Calculated properties

monoclinic Ca2SiSe2S2 (space group No. 9) / HSE06 (remark: doubtful: it includes the strain energy of another functional's geometry) / energy of mixing from Ca2SiS4 and Ca2SiSe4 in the Ama2 structure: -7.84 meV/atom
hexagonal VO (space group No. 189) / MS2 / density of states within about 0.2 eV of the Fermi level: 0.644 states/eV per atom / spin polarisation near the Fermi level: 77.50 % / largest spin moment on one atom: 1.198 μB
trigonal HfZr2MoN4 (space group No. 156) / r2SCAN / volume: 11 Å³/atom
MgSeO4 (space group I-4), +1.5% biaxial strain in the (001) plane / PBEsol / energy relative to the unstrained cell: 0.405 meV/atom / mean in-plane stress, positive in tension: 0.225 GPa
orthorhombic Sr2PtO4 (space group No. 65) / WC (remark: doubtful: it includes the strain energy of another functional's geometry) / formation energy: -1.9 eV/atom
TlS3Cl (space group R3m) / LDA / formation energy: -0.1 eV/atom
orthorhombic ordered BaS0.2Se0.8 (space group No. 71) / r2SCAN / volume: 36 Å³/atom
orthorhombic ordered K0.75Na0.25Cl (space group No. 65) / r2SCAN / volume: 29 Å³/atom
orthorhombic Ba2SnO4 (space group No. 55) / PBEsol / computed band gap: 2.0 eV
RuAsTe (space group P21/c), +1.8% shear strain between [100] and [010] / HSE06 / mean distance to the nearest neighbour: 2.491 Å / shortest distance from Te to its first shell of neighbours: 2.633 Å / longest distance from Te to its first shell of neighbours: 2.686 Å
orthorhombic Sr2AuNi2 (space group No. 71) / LDA / density of states within about 0.2 eV of the Fermi level: 0.548 states/eV per atom
ScCu2GaO4 (space group P-3m1) / r2SCAN (remark: doubtful) / hole mass (harmonic mean over directions): 2.283 m_e
GaAs, under +1.5% shear between [110] and [001] / GFN1-xTB (tight binding) / lowest optical phonon at the zone centre (negative if imaginary): 210.0 cm⁻¹
B1 BeS / QSGW / computed band gap: 2.0 eV; vs observed: BeS (F-43m): band gap 5.5 eV
trigonal ordered Rb0.5Cs0.5CdAs (space group No. 164) / SevenNet-l3i5 (machine-learned potential) / elastic constant C44: 6.91 GPa / Poisson's ratio (Hill average): 0.254 / longitudinal speed of sound in a polycrystal: 2.773 km/s / transverse speed of sound in a polycrystal: 1.592 km/s / elastic Debye temperature: 159.8 K
trigonal InAl3P3Bi (space group No. 156) / PBEsol / formation energy: -0.2 eV/atom
cubic MgPd2Cu (space group No. 225) / r2SCAN / electron-phonon coupling constant λ: 0.097 / electrons' mean free path at 300 K: 48.47 nm
LaZr2CoIr (space group Cmcm) / r2SCAN / density: 8.865 g/cm³ / mean distance to the nearest neighbour: 2.691 Å / lattice constant a: 6.400 Å / lattice constant b: 10.49 Å / lattice constant c: 6.392 Å / mean distance from the Zr site to its 4 nearest neighbours: 2.660 Å
tetragonal ordered Mg0.5Cd0.25Zn0.25O (space group No. 121), +2.4% (001) biaxial strain, out-of-plane dimension fixed / PBEsol / energy relative to the unstrained cell: 11.32 meV/atom / mean in-plane stress, positive in tension: 5.624 GPa
Zn2HfSnO6 (space group R3) / DD-r2SCANH+SOC / computed smallest direct gap: 5.442 eV
CdMg3SeTe3 (space group P3m1) / r2SCAN / volume: 32 Å³/atom
rhombohedral PbCrF6 (space group No. 148), at the lattice parameters of CaCrF6 / PBEsol / lowest optical phonon at the zone centre (negative if imaginary): 82.21 cm⁻¹
orthorhombic Pt3In (space group No. 65) / BEEF-vdW / density of states within about 0.2 eV of the Fermi level: 0.600 states/eV per atom / mean Fermi velocity: 4.243 10⁵ m/s / energy relative to the Pm-3m structure: 74.84 meV/atom
TaS (space group P63/mmc) / MACE-MPA-0 (machine-learned potential) (remark: without LO-TO splitting) / highest zone-center phonon frequency: 399 cm-1
GeAlSbSe (space group P3m1) / r2SCAN+D3(BJ) (remark: doubtful) / mean electron effective mass: 0.39 m_e
orthorhombic RbTe (space group No. 55), at the lattice parameters of CsTe / r2SCAN / mean distance to the nearest neighbour: 3.307 Å / mean distance from the Rb site to its 11 nearest neighbours: 4.017 Å
cubic MgTe (space group No. 216), +2.4% (001) biaxial strain, out-of-plane dimension fixed / PBEsol / energy relative to the unstrained cell: 8.831 meV/atom / mean in-plane stress, positive in tension: 1.685 GPa
monoclinic InGa6P4Sb3 (space group No. 8) / HSE06 / computed band gap: 0.8 eV
rhombohedral PbMgSeTe (space group No. 160) / MVS / computed band gap: 1.0 eV
orthorhombic InGa2P2Sb (space group No. 44), ε_[010] = -2.25%, uniaxial / HSE06 / computed band gap: 0.9 eV
orthorhombic NiRu3Co4 (space group No. 21) / HSE06 / density of states within about 0.2 eV of the Fermi level: 0.430 states/eV per atom / spin polarisation near the Fermi level: -13.80 % / largest spin moment on one atom: 2.274 μB
rhombohedral K2BaMo2O8 (space group No. 166), ε_[1-100] = +1%, uniaxial / r2SCAN0 / computed smallest direct gap: 7.205 eV